Calculations on an Al-for-Ta substitution in γ′-TaCo3 (1 in 8) with mBEEF yield a DOS within ~0.4 eV of EF of 0.725 states/eV per atom.
With r2SCAN+SOC, we obtain for an Ag8Ge(100) slab in No. 139 (12.9 Å film) a computed VBM–CBM gap of 0.00 eV.
With r2SCAN, we obtain for a neutral O interstitial in AgBiW2O8 in C2/m (24-atom cell, from the pure elements) a formation enthalpy of 1.35 eV.
With r2SCAN, we obtain for a MgZn2Te3(010) slab in No. 36 (11.4 Å film) a surface energy γ of 0.36 J m-2.
Calculations on a HfZr2CN2(110) slab in No. 139 (9.1 Å film) with HSE06 yield a DOS within ~0.2 eV of EF of 0.171 states/eV per atom.
With HSE06, we obtain for an As-for-Ge substitution in BaPdSiGe2 in No. 107 (1 in 10) (remark: doubtful: it includes the strain energy of another functional's geometry) a substitution energy of -0.32 eV.
Calculations on a ZnInPS(11-20) slab in No. 160 (12.0 Å film) with HISS yield a computed direct band gap of 2.674 eV.
With N12-SX, we obtain for the (100) surface of Tl2TiO3 in Pnma (18.9 Å film) (remark: doubtful: the cells may differ in a second way, such as a distortion that only some of them made, so their differences needn't come from the stated change) a computed direct band gap of 3.195 eV.
Calculations on MgRh4Al3 in P4/mmm with HSEsol yield a DOS within ~0.4 eV of EF of 0.139 states/eV per atom.
Calculations on Nb3Au in No. 223 with r2SCAN yield a DOS within ~0.4 eV of EF of 1.152 states/eV per atom.
Calculations on Au substituting for Cu in Cu2ZnSiSe4 in Pmn21 (1 in 8) with HSE06 yield a substitution energy of 0.93 eV.
Calculations on PtPdV6Si4 in No. 6 with PET-OMat-S (machine-learned potential) yield an enthalpy of formation of -0.44 eV per atom.
With HSE06, we obtain for Pt3BSi8P6 in No. 1 (middle pair) a computed widest DOS gap near the Fermi level EF of 0.343 eV and a computed energy gap between occupied and unoccupied states of 0.302 eV.
Calculations on Cd2SnS2Se in No. 156 with r2SCAN yield a unit-cell edge length a of 3.998 Å and a unit cell dimension c of 9.793 Å.
With HISS, we obtain for a sheet of BaRh2F12 in P-1 (1 layer) an E_vac − E_CBM of 8.46 eV.
Calculations on CdNiF4 in No. 65 with r2SCAN+rVV10 yield a me* of 0.48 m0.